| Compound | Space group | Theory | Magnetization M [μ_B/atom] |
|---|---|---|---|
| CuNiO2 | C2/m | r2SCAN+U | 0.00 |